Simulation summary

The (11-20) surface of Al5PAs3Sb (R3m) (4.0 Å film) was studied in DFT (LDA), where its average nearest-neighbor distance ⟨dNN⟩ equals 2.382 Å, its separation of the film's two opposite outermost atomic planes equals 3.051 Å and its minimum distance between any two atoms equals 2.282 Å.
Within DFT-PBEsol, the Zn2SrSb2 (11-20) surface (P-3m1) (film 9.0 angstroms in thickness) is found to have an average nearest-neighbor distance ⟨dNN⟩ of 2.765 Å, a separation of the film's two opposite outermost atomic planes of 7.143 Å and a minimum distance between any two atoms of 2.617 Å.
Within DFT-r2SCAN, the CuAl2-type NiZr2 (101) surface (film 10.0 angstroms in thickness) is found to have an average nearest-neighbor distance ⟨dNN⟩ of 2.625 Å, a separation of the film's two opposite outermost atomic planes of 8.672 Å and a minimum distance between any two atoms of 2.531 Å.
the marcasite-type NiAs2 (100) surface (film 11.7 angstroms in thickness) was studied in DFT-PBEsol, where its average nearest-neighbor distance ⟨dNN⟩ equals 2.291 Å, its separation of the film's two opposite outermost atomic planes equals 11.23 Å and its minimum distance between any two atoms equals 2.242 Å.
the ordered In0.75Ga0.25Te (100) surface (I-42m) (film 4.1 angstroms in thickness) was studied in DFT-PBEsol, where its average nearest-neighbor distance ⟨dNN⟩ equals 2.871 Å, its separation of the film's two opposite outermost atomic planes equals 2.949 Å and its minimum distance between any two atoms equals 2.663 Å.
Within DFT-PBE, the (100) surface of CaGa3Si (I4mm) (9.0 Å film) is found to have an average nearest-neighbor distance ⟨dNN⟩ of 2.676 Å, a separation of the film's two opposite outermost atomic planes of 7.042 Å and a minimum distance between any two atoms of 2.455 Å.
the PbCl2-type ThS2 (001) surface (Pnma) (film 12.8 angstroms in thickness) was studied in DFT-PBEsol, where its average nearest-neighbor distance ⟨dNN⟩ equals 2.761 Å, its separation of the film's two opposite outermost atomic planes equals 11.52 Å and its minimum distance between any two atoms equals 2.715 Å.
the BaSiN2 (001) surface (Cmce) (film 3.8 angstroms in thickness) was studied in DFT-PBE, where its average nearest-neighbor distance ⟨dNN⟩ equals 1.896 Å, its separation of the film's two opposite outermost atomic planes equals 2.594 Å and its minimum distance between any two atoms equals 1.657 Å.
A sheet of ZrSeTe (P3m1) (5 layers) was studied in PBE+D3(BJ), where its average nearest-neighbor distance ⟨dNN⟩ equals 2.751 Å, its thickness d from the bottommost to the topmost atom equals 28.85 Å and its avg. interlayer spacing equals 6.354 Å.
the Al3As2Bi (100) surface (I-4m2) (film 10.4 angstroms in thickness) was studied in DFT-PBEsol, where its average nearest-neighbor distance ⟨dNN⟩ equals 2.496 Å, its separation of the film's two opposite outermost atomic planes equals 9.297 Å and its minimum distance between any two atoms equals 2.424 Å.
Within DFT-PBEsol, a (111) film of W (about 7 Å thick, with Ta for the outermost W) is found to have an average nearest-neighbor distance ⟨dNN⟩ of 2.631 Å, a thickness d from the bottommost to the topmost atom of 6.134 Å and a nearest-neighbour distance from a substitution site to the rest of the slab of 2.648 Å.
the ordered Hf0.5Ti0.5Si2 (010) surface (Amm2) (film 7.2 angstroms in thickness) was studied in DFT-PBE, where its average nearest-neighbor distance ⟨dNN⟩ equals 2.501 Å, its separation of the film's two opposite outermost atomic planes equals 6.040 Å and its minimum distance between any two atoms equals 2.373 Å.
Within DFT-PBEsol, the ordered In0.5Sc0.5N (11-20) surface (P3m1) (film 5.3 angstroms in thickness) is found to have an average nearest-neighbor distance ⟨dNN⟩ of 2.049 Å, a separation of the film's two opposite outermost atomic planes of 3.585 Å and a minimum distance between any two atoms of 2.002 Å.
Within DFT-PBEsol, the ZnCo2Ge (110) surface (Fm-3m) (film 4.0 angstroms in thickness) is found to have an average nearest-neighbor distance ⟨dNN⟩ of 2.443 Å, a separation of the film's two opposite outermost atomic planes of 2.616 Å and a minimum distance between any two atoms of 2.422 Å.
the SnTiS4 (110) surface (Imma) (film 5.0 angstroms in thickness) was studied in DFT-PBEsol, where its average nearest-neighbor distance ⟨dNN⟩ equals 2.343 Å, its separation of the film's two opposite outermost atomic planes equals 3.143 Å and its minimum distance between any two atoms equals 2.266 Å.
Within DFT-PBEsol, the Ni2Ge (11-20) surface (P6_3/mmc) (film 4.0 angstroms in thickness) is found to have an average nearest-neighbor distance ⟨dNN⟩ of 2.416 Å, a separation of the film's two opposite outermost atomic planes of 2.235 Å and a minimum distance between any two atoms of 2.390 Å.